Simulation summary

## hexagonal CaNi<sub>4</sub>Sn<sub>2</sub>Sr (P-6m2)
r2SCAN meta-GGA results
a-axis length: 4.335 Å
c-axis lattice parameter: 10.14 Å

## orthorhombic Mo<sub>2</sub>NbPt<sub>2</sub>W<sub>3</sub> (I2<sub>1</sub>2<sub>1</sub>2<sub>1</sub>)
DFT (PBEsol) results
DOS within ~0.4 eV of E<sub>F</sub>: 0.874 states/eV per atom

## orthorhombic Ba<sub>2</sub>In<sub>4</sub>IrPd (010) (Amm2), 6.8 Å slab
HSE06 hybrid DFT results
WF: 3.0 eV

## ZrIrSn (P-62c), Pt substituting for Ir (10-fold site), 1 in 12
DFT (PBEsol) results
ΔE<sub>sub</sub>: -0.6 eV

## tetragonal Al<sub>5</sub>Fe (I4/mcm)
WC results
DOS within ~0.4 eV of E<sub>F</sub>: 0.608 states/eV per atom

## rhombohedral Al<sub>9</sub>CoMoRu (R3), iron substituting for cobalt, 1/4 substitution
HSE06 hybrid DFT results
remark: doubtful: the cells may be in different spin or electronic states, so their differences needn't come from the stated change
DOS within ~0.4 eV of E<sub>F</sub>: 0.154 states/eV per atom
electron spin polarization in an energy window around E<sub>F</sub>: -2.51 %
net spin magnetic moment per cell: 7.572 μB
largest on-site spin moment: 2.804 μB

## In4Ga3PAs6 (P1), neutral As-on-Ga antisite (site 3 of 3), 28-atom cell, from the pure elements
MACE-MPA-0 (machine-learned potential) results
energy of formation: 1.6 eV

## YH6Cu3O6Cl3 (P-3m1), S substituting for Cl (14-fold site), 1 in 6
r2SCAN meta-GGA results
remark: not the ground state; doubtful
a-axis length: 6.764 Å
c-axis lattice parameter: 5.607 Å
average of the 14 shortest interatomic distances from the doping site: 2.853 Å
lattice volume change on a per-atom basis: 0.396 %